Computed values

At the r2SCAN+rVV10 level, the band of the Si-O stretch of OH bonded to Si (mixed with the motion of the slab's own bonds; bend of OH bonded to Si; the lower in wavenumber of 2 such; one mode per cell) at the reacting site after the step O-H* + SiH3(NiPr2) → O-SiH3* + HNiPr2 on amorphous SiO2 with 4.1 OH per nm² (1.5 nm² cell) (remark: such values missed their lab check in r2SCAN+rVV10; one small patch, and a learned potential made the glass; the product may have lower forms) shows a harmonic wavenumber of 933 cm^-1 and a harmonic frequency of the deuterated isotopologue (D replacing H) of 911 cm^-1.
According to DFT (PBEsol), the band of the scissor of CH2 bonded to two C (mixed with the antisymmetric deformation of CH3 bonded to C; one mode per cell) at the reacting site after the step Si-H* + Si(nPr)Cl3 → Si-Si(nPr)Cl2* + HCl on H/Si(100)-(2×1) at 1 ML coverage (one H on each dimerized Si) (1.2 nm² per periodic cell) (remark: the product may have lower forms) has a harmonic wavenumber of 1404 cm^-1.
At the HSE06 at r2SCAN's lattice level, a H–vacancy defect pair (H_i–Vac_O) in α-aluminum oxide (charge +1, C2 symmetry, local vibrational mode: the 3rd highest of 3) (remark: the H fills the vacancy) shows a harmonic wavenumber of 964 cm^-1.
According to HSE06 at r2SCAN's lattice, a substitutional B impurity at the Hf site in baddeleyite-type hafnia (charge 0, C1 symmetry, local vibrational mode: the 3rd highest of 3, mostly of atoms other than the defect's B) (remark: its lab check passed, but had no case like this) has a harmonic wavenumber of 977 cm^-1.
According to DFT (PBEsol), the band of the N-H stretch of hydrogen-bonded NH2 bonded to Si (one mode per cell) at the reacting site after the step N-H* + Hf(NEtMe)4 → N-Hf(NEtMe)3* + HNEtMe on (0001) surface of β-Si3N4 bearing 6.0 NH2 and 6.0 NH per square nanometer (1.5 nm² per periodic cell) (remark: such values missed their lab check in r2SCAN+rVV10; the product may have lower forms) has a harmonic wavenumber of 3254 cm^-1.